With PBE0-D3(BJ)//ωB97X-D3(BJ), we obtain for the reaction Li(OH)(g) → Li(g) + OH(g) (remark: not checked against measurements) a bond dissociation energy at 0 K of 4.10 eV. Calculations on the I2 stacking fault on (0001) in Ru (P63/mmc) (under 3% tensile strain along the plane's normal, counting the work against that constant stress) with RPBE on r2SCAN geometries (remark: not checked against measurements) yield a fault energy of 425 mJ/m². With HSE06 ΔSCF on r2SCAN+rVV10 geometries, we obtain for an N atom (in C6H18HfN3; bonded to 2 C and Hf; one of 3 alike) of the adsorbed product of the step O-H* + Hf(NMe2)4 → O-Hf(NMe2)3* + HNMe2 on Ge(100)-(2×1), with one OH and one H on each dimer, and every OH on the same side of the row (coverage 0.78 per nm²) (remark: not checked against measurements; the product may have lower forms) a core-level N 1s binding-energy shift (relative to N bonded to 2 C and Hf in gaseous Hf(NMe2)4) of -0.39 eV. Calculations on diffusion of interstitial Cu in zinc-blende InP (path: the lowest for long-range travel, charge +1) with r²SCAN (remark: this method missed its lab check) yield a lowest principal value of the saddle's elastic dipole less the ground state's orientation average (positive if it expands the crystal) of -2.3 eV, a middle principal value of the saddle's elastic dipole less the ground state's orientation average (positive if it expands the crystal) of -1.8 eV and a highest principal value of the saddle's elastic dipole less the ground state's orientation average (positive if it expands the crystal) of 1.7 eV. Calculations on splitting of chemisorbed CH3OH into adsorbed CH3O and a hydrogen adatom on Si-terminated CoSi2(111) with RPBE//rev-vdW-DF2 yield an activation barrier from the adsorbed reactant of 0.43 eV and an energy of the transition state relative to the gas-phase reactant of 0.37 eV. With HSE06 on r2SCAN geometries, we obtain for an O atom (bonded to 2 In and 2 Zn; 3.14 Å from the defect) at an O vacancy (charge +2; the missing O was bonded to 3 In and 1 Zn; nearest metals In at 2.3 Å, In at 2.7 Å, Zn at 2.7 Å, In at 2.8 Å and In at 3.4 Å) in amorphous phase of In-Ga-Zn-O with 5:1:3 cation stoichiometry (remark: such values missed their lab check; a learned potential made the glass; includes a lasting rearrangement of the glass) a quadrupole coupling C_Q of ¹⁷O of 3.29 MHz. With r2SCAN on r2SCAN+rVV10 geometries, we obtain for intact adsorbed HCOOH on bare m-ZrO2(-111) surface (adsorption density 0.75 nm⁻²) (remark: at best metastable, as a reacted form is lower) a shift of the vacuum level by the adsorbate (relative to the adsorbate-free surface) of -0.11 eV. Calculations on an O atom (bonded to 1 In and 3 Zn; 3.47 Å from the defect) at an O vacancy holding two H (charge +2; as one H on metal and a hydroxyl; the missing O was bonded to 2 In and 1 Ga; nearest metals Ga at 1.7 Å, In at 2.1 Å, Zn at 3.2 Å, In at 3.3 Å and Zn at 3.4 Å) in amorphous phase of In-Ga-Zn-O with 5:1:6 cation stoichiometry with r²SCAN (remark: not checked against measurements; a learned potential made the glass; without the cell's charged background, about 0.2 eV higher per unit of positive charge; with the core hole its sign may differ) yield an initial-state O 1s binding-energy shift (relative to its element's mean in the defect-free film) of -0.23 eV and an initial-state O 1s binding-energy shift (relative to the same atom without the defect) of 0.08 eV. Calculations on ZB ZnO containing 58.3% magnesium (cation basis) (zero stress, one Mg28Zn20O48 special quasirandom structure (SQS)) with r2SCAN+rVV10 yield a volume per cation site of 23.47 Å³. With binary-encounter-Bethe (BEB) theory on Hartree-Fock orbitals with an ωB97M-V threshold, we obtain for gaseous Nb(OMe) (name: methoxoniobium) (remark: not checked against measurements; Hartree-Fock's electronic state may differ from DFT's) a peak total electron-impact ionization cross section of 10.4 Å² and an electron energy at the peak of the ionization cross section of 68 eV. With HSE, we obtain for Au on the Zn site in B4 ZnO (q = +2, S = 1/2, approximate Cs symmetry) a net spin on all the Au atoms of 0.21 electrons, a net spin on all the O atoms of 0.77 electrons and a net spin on all the Zn atoms of 0.02 electrons. With r2SCAN-D4/SMD//B3LYP-D4, we obtain for aqueous-phase B–F bond cleavage in [B(OH)F2-F]⁻ by H2O with assistance from HF (1 M etchant, 3 more waters treated explicitly, direct channel with no intermediate adduct, distinct from the lowest-lying path found) (remark: this method missed its lab check) a Gibbs energy barrier at 25 °C (largest rise from the reactants or any minimum reached first) of 88.1 kJ/mol. Calculations on the reaction O-GaMe2* + H2O + H2O → O-GaMe(OH)* + CH4 + H2O (co-reactant's ligand exchange; following O-H* + GaMe3 → O-GaMe2* + CH4; the grafted Ga is bonded to one O and one OH of the surface) on OH-terminated α-cristobalite SiO2(101), 4.9 single SiOH/nm² (1.63 nm² simulation cell) with r2SCAN+rVV10 (remark: not checked against measurements) yield a co-adsorption energy of both molecules before reaction (negative if bound) of -1.60 eV, a reaction energy (from the separated reactants to the separated products) of -1.16 eV, a reaction energy (from the separated reactants to the adsorbed products, before desorption) of -2.24 eV and a desorption energy of both gaseous products of 1.08 eV. With r2SCAN+rVV10, we obtain for a C atom (in C12H11Mo; bonded to H, 2 C and Mo; one of 6 alike) of reacted Mo(C6H6)2 (split into C12H11Mo (on Mo) and H (on Mo)) on adsorbate-free Mo (110) facet (adsorption density 0.89 nm⁻²) (remark: other products may be lower) a bond length C-H of 1.08 Å, a shortest bond length C-C of 1.42 Å, a longest bond length C-C of 1.44 Å, a bond length C-Mo of 2.30 Å and a height above the adsorbate-free surface's top heavy atom of 2.9 Å. Calculations on gaseous HfMeF (name: fluoro(methyl)hafnium) with ωB97X-D3(BJ) yield a zero-point energy of 0.949 eV, a lowest harmonic wavenumber of 104 cm-1 and a highest harmonic wavenumber of 3149 cm-1. With r2SCAN+rVV10, we obtain for a free-standing (101) film of 6 cation layers cut from tetragonal (P42/nmc) Hf0.5Zr0.5O2 (indexed on a 3.6 × 3.6 × 5.2 Å cell, Hf and Zr in alternate planes, with 2 H2O taken up on each face per 45 Å² cell) (remark: not checked against measurements; sensitive to the arrangement of H) a mean bond length of OH bound to 2 cations (at the face with the higher vacuum level) of 2.16 Å, a mean Bader charge of OH bound to 2 cations (at the face with the higher vacuum level) of -0.68 e, a mean bond length of OH bound to 3 cations (at the face with the higher vacuum level) of 2.33 Å and a mean Bader charge of OH bound to 3 cations (at the face with the higher vacuum level) of -0.69 e.